Within r2SCAN, Cr2Rh9Pd (space group P4/mmm) is found to have a μ_Cr of 2.64 μ_B and a μ_Pd of -0.24 μ_B.